Simulation summary

C on O's site near the interface of amorphous SiO2 on amorphous InGaZnO4 (model 2), 4.0 Å into the amorphous InGaZnO4 from interface 1; HISS (remark: one site in one model; a metastable level in HSE06; includes a wider rearrangement of the stack; an unsure charge correction; the same calculation in HSE06 missed its lab check); (+3/+2) charge transition level above the a-InGaZnO₄ VBM 2.15 eV